Simulation summary

With DFT (r2SCAN), we obtain for Cs3Mo6Se7 in Amm2, orthorhombic a maximum local moment m_max of 0.41 μB, a volume magnetization μ0M of 0.01 T and an absolute spin polarisation at the Fermi level of 88 %.

Calculations on Fe3O6U in R-3, rhombohedral with r2SCAN+rVV10 (remark: the magnetic order is undecided) yield a magnetic moment of 1.20 μB/atom.